First-principles data

* PbBi₂S₄ (R-3m, No. 166): r2SCAN+rVV10 ρ 6.83 g/cc, energy above the convex hull of competing phases 27 meV/atom, cohesive energy of the solid 3.40 eV per atom; vs measured: PbBi2S4 (galenobismutite, Pnma): density 7.18 g/cm³ (X-ray density)
* Mg₂₄HgZn₇O₃₂ (P-42m, No. 111): r2SCAN meta-GGA net magnetization 0.00 μ_B/atom
* Mg9PtAu8Sn5Ge4 (I-4m2): r2SCAN meta-GGA elastic shear modulus 29 GPa, elastic modulus 79 GPa
* LiTlBa₂Mg₄W₂O₈(PO₄)₄ (R3, No. 146): r2SCAN meta-GGA elastic shear modulus 40 GPa, elastic modulus 98 GPa
* Hg3As2Se6 (I-43m): r2SCAN+rVV10 ρ 6.16 g/cc, energy above the convex hull of competing phases 23 meV/atom, cohesive energy of the solid 2.40 eV per atom
* Co₄₅Pt₁₅N₈ (P-3m1, No. 164): r2SCAN meta-GGA net magnetization 1.34 μ_B/atom
* CaCu₁₅ZnGa₁₅Te₃₂ (P1, No. 1): HSEsol ρ 5.91 g/cc, energy above the convex hull of competing phases 22 meV/atom
* Os2FeSb (Fm-3m): r2SCAN meta-GGA bulk modulus B0 245 GPa